Formula & Space group & Theory & Density [g/cm³] & Energy above competing phases [meV/atom] & Cohesive energy [eV/atom] & States at Fermi level [per eV per atom] \\
\hline
Al$_{2}$YSi$_{2}$ & P-3m1 & r²SCAN+rVV10 & 3.33 & -9 & 4.72 & 0.31 \\